Calculated properties

| formula | symmetry | system | functional | softest optical mode frequency at q = 0 (negative if unstable) [cm-1] |
|---|---|---|---|---|
| zincite (ZnO) | - | +0.5% uniaxial strain along [11-20] | DFT-PBEsol | 94.73 |
| Hf$_{2}$W$_{2}$NbN$_{5}$ | Cm | - | PET-OMat-S (machine-learned potential) | -103.9 |
| double perovskite ScPb$_{2}$SbO$_{6}$ | - | - | SevenNet-0 (machine-learned potential) | -131.3 |
| Ni$_{6}$MoSi$_{6}$ | P6/mmm | +2.4% biaxial strain in the (0001) plane | GFN1-xTB (tight binding) | -109.9 |